Compound; Symmetry; Case; Functional; Result
NaAlSi₂O₆ jadeite; -; (001)-plane biaxial strain: +1.5%, cell clamped out of plane; r2SCAN meta-GGA; "average nearest-neighbor distance 1.724 angstrom; shortest Si–neighbor distance in the first coordination shell 1.604 angstrom; longest center-to-vertex distance in the Si coordination polyhedron 1.650 angstrom"
CuCrTe₂; P-4m2; at the lattice parameters of CuAsTe₂; GGA-PBEsol; "average nearest-neighbor distance 2.656 angstrom; Cr-site bond length averaged over the 4 nearest neighbours 2.657 angstrom"
CoNiB; Ima2; (001)-plane biaxial strain: -1.5%, cell clamped out of plane; GGA-PBE; "average nearest-neighbor distance 2.093 angstrom; shortest Ni–neighbor distance in the first coordination shell 2.104 angstrom; longest center-to-vertex distance in the Ni coordination polyhedron 2.658 angstrom"
ordered Ga₀.₇₅Al₀.₂₅N; P3m1; +2% uniaxial deformation along [0001], cell otherwise fixed; GGA-PBE; "average nearest-neighbor distance 1.954 angstrom; shortest N–neighbor distance in the first coordination shell 1.929 angstrom; longest center-to-vertex distance in the N coordination polyhedron 2.010 angstrom"
HfSSe; -; two-dimensional structure, strained +1% along both in-plane axes; GGA-PBEsol; "average nearest-neighbor distance 2.576 angstrom; thickness excluding van der Waals radii 2.977 angstrom; shortest S–neighbor distance in the first coordination shell 2.531 angstrom; longest center-to-vertex distance in the S coordination polyhedron 2.531 angstrom"
Hg₆SSe₂Te₃; P3m1; at the lattice parameters of Cd₆SSe₂Te₃; GGA-PBEsol; "average nearest-neighbor distance 2.648 angstrom; Hg-site bond length averaged over the 4 nearest neighbours 2.701 angstrom"
In₃ScO₆; R3; (0001)-plane biaxial strain: -2.25%, cell clamped out of plane; GGA-PBEsol; "average nearest-neighbor distance 2.068 angstrom; shortest O–neighbor distance in the first coordination shell 2.032 angstrom; longest center-to-vertex distance in the O coordination polyhedron 2.242 angstrom"
Sb₂S₃; -; two-dimensional structure; GGA-PBE; "average nearest-neighbor distance 2.518 angstrom; thickness excluding van der Waals radii 6.655 angstrom; unit-cell parameter a 3.858 angstrom; lattice parameter b 9.328 angstrom; avg. 1NN shell distance (S site) 2.822 angstrom"